First-principles data

Calculations on LaLu(BO3)2 (R-3) with HSE yield a computed least direct gap of 6.86 eV, a density of 5.69 g/cm³ and an energy above competing phases of 25 meV/atom.